Computed values

Si–Ge bond cleavage in SiH(OH)2-GeH3 (a cluster model of SiGe) by HF2⁻ in aqueous solution, 3 further explicit waters, etchant at 1 mol/L, associative path by PBE0-D3(BJ)/SMD//B3LYP-D4 (remark: this method missed its lab check) -> free energy of the pre-reaction complex with respect to the isolated reactants at 25 °C 8.1 kJ/mol, Gibbs free energy of the first transition state (Si-F bond formation) relative to the separated reactants at 25 °C 51.0 kJ/mol, ΔG(INT1, adduct) at 25 °C relative to separated reactants 27.4 kJ/mol, Gibbs free energy change ΔG on going from the separated reactants to the second TS (Si–Ge scission) at 25 °C 37.0 kJ/mol, Gibbs free energy change at 25 °C from the separated reactants to the second intermediate, with the bond broken and a new group bonded to the central atom 10.9 kJ/mol, Gibbs energy ΔG of transition state 3 (involving 3 hydrogen transfers) at 25 °C referenced to the reactants at infinite separation 15.7 kJ/mol
the reaction Ru(EtCp)(dmpd)(g) + 4 CH3CH2OH(g) → Ru(s) + 4 CH3CHO(g) + 7 C2H4(g), dmpd: 2,4-dimethylpentadienyl by RPBE//rev-vdW-DF2 (remark: this method missed its lab check, putting depositions too far uphill) -> ZPE-uncorrected reaction energy (electronic energies only) 3.93 eV, thermodynamic driving force as ΔG of reaction at 200 °C, each gas at 1 bar -1.78 eV, thermodynamic driving force as ΔG of reaction at 300 °C, each gas at 1 bar -2.81 eV, thermodynamic driving force as ΔG of reaction at 400 °C, each gas at 1 bar -3.83 eV
β-silicon nitride (P63/m), O-O pair (O_i–O_i), charge -1, spin 1/2, about C1 symmetry, nucleus: O with 2 Si at 1.64 to 1.69 Å, part of the defect, 2.24 Å from the atom with the most spin by HSE -> isotropic ¹⁷O HFCC -32.0 MHz, anisotropic part b of the ¹⁷O hyperfine interaction (A∥ = a_iso + 2b) -15.2 MHz, quadrupolar coupling constant χ of oxygen-17 -4.26 MHz, EFG asymmetry parameter η 0.49, site spin magnetisation (Voronoi-cell integration) 0.082 electrons, l = 0 projected spin population in the atom's PAW sphere 0.004 electrons
cyclic adsorbate cyclo[C(CH2CH3)CH2CH2CH2CH] on a Mo(110) slab by rev-vdW-DF2 -> adsorption-induced change in zero-point energy -0.11 eV, adsorbate net charge from Bader charge analysis -0.75 e, ΔΦ upon adsorption (1 adsorbate per 1.12 nm²) -0.92 eV, ω_max of the adsorbate (harmonic) 3010 cm-1
pristine RuAl (110) facet, O atom (bonded to C, and to Ru of the surface; one of 4 alike) of intact adsorbed Cr(CO)6, coverage 1.00 per nm² by r2SCAN ΔSCF on r2SCAN+rVV10 geometries (remark: not checked against measurements; at best metastable, as a reacted form is lower) -> O 1s core-level shift (CLS) from O bound to C in gas-phase Cr(CO)6 after conversion to the vacuum scale by adding the adsorbate-free surface's work function -4.33 eV, initial-state O 1s chemical shift referenced to C-bonded O in the free Cr(CO)6 molecule, after adding the surface's pre-adsorption work function -1.12 eV, final-state contribution to the O 1s core-level shift relative to O bonded to C in gas-phase Cr(CO)6, with the work function of the adsorbate-free surface added -3.21 eV
an isolated pair of neutral Al and Hg atoms, lowest electronic state found, positive if the Hg end is positive by scalar-relativistic r2SCAN -> net electric dipole at a pair distance of 1.2 Å -0.29 D, net electric dipole at a pair distance of 1.3 Å 0.00 D, net electric dipole at a pair distance of 1.4 Å 0.21 D, net electric dipole at a pair distance of 1.5 Å 0.36 D, net electric dipole at a pair distance of 1.6 Å 0.46 D, net electric dipole at a pair distance of 1.8 Å 0.58 D
reaction cyclo[CH2CHCHCHCHCH]* → C6H6* + H* on Si-terminated Mo5Si3(110) by harmonic transition-state theory on RPBE//rev-vdW-DF2 -> base-10 logarithm of the forward reaction rate constant in s⁻¹ at 200 °C 6.1, base-10 logarithm of the forward reaction rate constant in s⁻¹ at 300 °C 7.4, base-10 logarithm of the forward reaction rate constant in s⁻¹ at 400 °C 8.3, lg(k_rev/s⁻¹) at 300 °C, site-normalised, unit coverages 5.5
InGaZnO4 with an amorphous structure, O atom (bonded to 2 In and 1 Ga; 3.06 Å from the defect) at an O vacancy holding one H (charge -1; as H on metal; the missing O was bonded to 3 In and 1 Ga; nearest metals In at 1.6 Å, In at 1.8 Å, In at 2.2 Å, Zn at 3.5 Å and Ga at 3.6 Å) by r²SCAN (remark: not checked against measurements; a learned potential made the glass; metals trap two of the electrons, and in HSE06 such forms are almost never as stable as charge +1; without the cell's charged background, about 0.2 eV higher per unit of positive charge; with the core hole its sign may differ) -> initial-state O 1s core-level binding energy shift relative to the O average in the defect-free film -0.27 eV, initial-state O 1s core-level binding energy shift relative to the same atom in the defect-free structure -0.11 eV
NbN (Fm-3m), in shear on (001) along [110], other stresses relaxed by r²SCAN (remark: in r2SCAN the structure is unstable, or nearly so, even before it's strained) -> length of the most stretched Nb–N bond at 0% shear strain 2.206 Å, length of the most stretched Nb–N bond at 1.4% shear strain 2.206 Å, length of the most stretched Nb–N bond at 3.5% shear strain 2.207 Å, length of the most stretched Nb–N bond at 7% shear strain 2.212 Å, length of the most stretched Nb–N bond at 10.5% shear strain 2.221 Å, length of the most stretched Nb–N bond at 14% shear strain 2.232 Å
unsupported 4-cation-layer ZrO2 (110) slab cleaved from the tetragonal P42/nmc phase, indexed on a 3.6 × 3.6 × 5.2 Å cell, with 2 H2O taken up on each face per 26 Å² cell by r2SCAN+rVV10 (remark: this method missed its lab check; the bare film was held to its symmetry) -> binding energy per adsorbed H2O relative to the pristine film (negative for favorable binding) -2.132 eV
α-cristobalite SiO2(101) with 4.9 Q3 silanols per nm², etch step (*O)2SiF2 + HF(g) + H2O(g) → (*O)SiF3 + *OH + H2O(g) (HF breaking the Si-O back bond, with H2O as the proton's relay; once the site has reacted with 1 HF), 1.63 nm² cell by transition-state theory on ωB97M-V//r2SCAN+rVV10 with a CCSD(T) cluster correction (remark: r2SCAN+rVV10 missed its lab check on barriers; the products lie above the transition state; the saddle may be that of another motion) -> log10 of the first-order rate constant in s⁻¹ for reaction of the adsorbed reactant at 25 °C -0.6, log10 of the first-order rate constant in s⁻¹ for reaction of the adsorbed reactant at 250 °C 5.1, log10 of the first-order rate constant in s⁻¹ for reaction of the adsorbed reactant at 600 °C 8.2
one NH3 molecule on free-standing nanoporous monolayer h-BN (one six-atom ring removed, 6 rim atoms each terminated by one H) by r2SCAN+rVV10 (remark: r2SCAN+rVV10 missed its lab check on the few such cases measured; the gas bonds to the opening on its way, and may stay there; the molecule can also react with the sheet) -> ΔETS for permeation (vs. free gas) 1.20 eV, diffusion barrier through the sheet, starting from the physisorption site 1.45 eV
monoclinic (P21/c) ZrO2 with Ce on 6.25% of the cation sites, clamped to the polar phase's (111) plane at +2% biaxial strain, in its own lowest orientation, one quasi-random Zr30Ce2O64 cell by r2SCAN+rVV10 -> average AIM (Bader) charge of Ce 2.40 e, average AIM (Bader) charge of Zr 2.68 e, average AIM (Bader) charge of O -1.33 e
gas-phase electron–SF2Cl collision process yielding the SF2⁺ fragment ion, a neutral Cl atom and 2 free electrons by r2SCAN-D4//ωB97X-D3(BJ) (remark: not checked against measurements) -> thermodynamic threshold (T = 0 K) 11.36 eV
oxidation of Si(GeH3)F2-H (a cluster analogue of SiGe) at its Si-H bond by ethaneperoxoic acid in aqueous media, 3 further explicit waters, etchant at 1 mol/L, multistep oxidation by ωB97M-V/C-PCM//B3LYP-D4 (remark: this method missed its lab check; the change with temperature is unreliable) -> log10 of the pseudo-first-order Eyring rate constant per bond in s⁻¹ at 80 °C and 1 mol/L etchant -2.0
wurtzite beryllium oxide (P63mc), As on the O site (As_O), charge -1, no free-carrier scattering, 1e20 defects/cm³ by PBEsol (partly with r2SCAN force constants) + T-matrix and Boltzmann transport (remark: the same calculation in r2SCAN missed its lab check on dopants that give free carriers; the defect's scattering is probably a little low; the change in the bonds probably reaches beyond the atoms calculated) -> average inverse relaxation time for phonon-defect scattering at 3 THz (force-constant change ΔK only) 0.94 ns⁻¹, average inverse relaxation time for phonon-defect scattering at 4 THz (force-constant change ΔK only) 3.5 ns⁻¹, average inverse relaxation time for phonon-defect scattering at 6 THz (force-constant change ΔK only) 31 ns⁻¹, average inverse relaxation time for phonon-defect scattering at 8 THz (force-constant change ΔK only) 110 ns⁻¹, average inverse relaxation time for phonon-defect scattering at 12 THz (force-constant change ΔK only) 130 ns⁻¹, average inverse relaxation time for phonon-defect scattering at 16 THz (force-constant change ΔK only) 110 ns⁻¹